DFT results

Q: What does PBE give for half-Heusler LuPtBi (110) (9.4 Å film)?
A: The ionization energy is 3.7 eV.

Q: What does HSE06@PBE give for a 2D form of InS [C2/m] (3 layers)?
A: The ionization energy is 6.3 eV.

Q: What does RPBE+D3 give for a 2D form of ordered InSe0.75S0.25 [Pmn21] (2 layers) (remark: doubtful)?
A: The ionization energy is 5.6 eV.

Q: What does PBEsol give for a thin (100)-oriented layer of ZrO2 (about 8 Å thick)?
A: The ionization energy is 7.3 eV.

Q: What does PBEsol give for the (10-10) surface of 2H-SiC [P63mc] (8.0 Å film, hydrogen-capped)?
A: The ionization energy is 5.0 eV.

Task: estimate the HSE06@PBE result for a 2D form of CdCl2 [R-3m] (2 layers).
Answer: ionization energy 8.9 eV

Task: estimate the BLYP result for LaAsO3 (001) [P21/m] (12.1 Å film).
Answer: ionization energy 4.6 eV

Task: estimate the r2SCAN+rVV10 result for a 2D form of ordered AlTe0.5Se0.5 [R3m] (4 layers) (remark: doubtful).
Answer: ionization energy 5.0 eV

Task: estimate the r²SCAN result for the (11-20) surface of InGaAlAs3 [P3m1] (4.1 Å film).
Answer: ionization energy 5.6 eV

Q: What does PBE0@PBE give for ordered Cd0.5Zn0.5S (11-20) [P3m1] (7.9 Å film)?
A: The ionization energy is 7.2 eV.

Q: What does PBEsol+D3(BJ) give for a 2D form of BiSbSeTe2 [R3m] (2 layers) (remark: doubtful)?
A: The ionization energy is 4.9 eV.

Q: What does PBEsol give for a 2D form of PbBr2 [P63mc] (4 layers) (remark: doubtful)?
A: The ionization energy is 6.6 eV.

In experiments on ZnO (P63mc), the ionisation energy is 7.82 eV (photoemission threshold).
Task: estimate the PBE0@PBE result for zinc blende ZnO (110) (8.0 Å film).
Answer: ionization energy 7.8 eV

Q: What does HSE06@PBE give for Al2GaP2As (11-20) [P3m1] (7.8 Å film)?
A: The ionization energy is 5.9 eV.

Q: What does PBE+D3(BJ) give for the (11-20) surface of MgZnO2 [R-3m] (4.6 Å film)?
A: The ionization energy is 4.3 eV.

Q: What does PBE give for ordered In0.5Ga0.5P0.5As0.5 (11-20) [R3m] (4.1 Å film)?
A: The ionization energy is 5.3 eV.